DFT results

Task: estimate the HSE06 result for In vacancy decorated with 3 H atoms near the amorphous Al$_2$O$_3$/amorphous In$_3$GaZn$_2$O$_8$ interface (2.3 Å into the amorphous In3GaZn2O8 from interface 1) (remark: one site in one model; includes a wider rearrangement of the stack; not checked against measurements).
Answer: E$_b$ relative to 3 free H atoms (positive if bound), at fixed charge q = +2 13.46 eV, binding energy against dissociation into 3 free H atoms (positive = bound), at E$_F$ = E$_V$ of amorphous In$_3$GaZn$_2$O$_8$ 14.85 eV and binding energy against dissociation into 3 free H atoms (positive = bound), at E$_F$ = E$_C$ of amorphous In$_3$GaZn$_2$O$_8$ 12.16 eV

Q: What does HSE06 give for a Ga vacancy decorated with 3 H near the a-HfO$_2$/a-InGa$_3$Zn$_2$O$_8$ heterointerface (3.0 Å into the amorphous InGa3Zn2O8 from interface 1) (remark: one site in one model; includes a wider rearrangement of the stack; not checked against measurements)?
A: The E$_b$ relative to 3 free H atoms (positive if bound), at fixed charge q = 0 is 12.12 eV, the total detachment energy of 3 H to free atoms, Fermi level at midgap of amorphous InGa$_3$Zn$_2$O$_8$ is 12.59 eV and the binding energy against dissociation into 3 free H atoms (positive = bound), at E$_F$ = E$_C$ of amorphous InGa$_3$Zn$_2$O$_8$ is 10.15 eV.